Computed values

| formula | symmetry | system | theory | remark | result |
|---|---|---|---|---|---|
| Pd5In | R32, no. 155 | neutral palladium vacancy (next to 3 In and 9 Pd), Pd-rich limit, 24-atom supercell | rev-vdW-DF2 | doubtful: it includes the strain energy of another functional's geometry | E_f 0.96 eV |
| Nb2WVS8 | Pmm2, no. 25 | neutral niobium vacancy (site 2 of 2), supercell of 24 atoms | r2SCAN meta-GGA | doubtful: the cells may be in different spin or electronic states, so their differences needn't come from the stated change | DOS near E_F (about ±0.4 eV) 0.313 states/eV per atom; total spin moment m_s of the cell 2.084 Bohr magnetons |